At the r2SCAN on HSE06 geometries level, the tin–carbon complex (Sn_In–C_O) in bixbyite In2O3 (Ia-3) (charge 0, spin 1/2, on the In site with 6 O at a mean 2.18 Å, about C1 symmetry, nucleus: O with 4 In at 2.16 to 2.21 Å, 2.91 Å from the atom with the most spin) (remark: in a test radical the isotropic part was over 25% off the all-electron value) shows a Fermi contact hyperfine coupling a_iso of ¹⁷O of -23.2 MHz and a ¹⁷O dipolar hyperfine coupling T (A∥ = a_iso + 2T) of -7.75 MHz.

According to HSE06 on r2SCAN geometries, an O atom (bonded to 3 In and 1 Ga at 1.96 to 2.44 Å) in a-InGaZnO (In:Ga:Zn = 4:1:1) (defect-free, quenched sample 6) (remark: such values missed their lab check; a learned potential made the glass) has an oxygen-17 quadrupolar coupling C_Q of 3.67 MHz.

At the r2SCAN+rVV10 level, WF6 on the (2×2) reconstruction of GaAs(100) with mixed As-S dimers on top (coverage 0.78 per nm², intact) (remark: not checked against measurements; the gap nearly closes, so it's sensitive to the cell and method) shows an electronic adsorption energy ΔE_ads, exothermic negative of -0.44 eV.

At the optB88-vdW//rev-vdW-DF2 level, *MoO2(HBr)(NH2)Br → *MoO2(NH2)Br + *HBr on β-Mo2N(001) (Mo/N-terminated) (remark: the same calculation in rev-vdW-DF2 missed its lab check; the program warned about an electronic state; no saddle was found on the path) shows an energy barrier of the proposed pathway from the adsorbed reactant of 0.30 eV.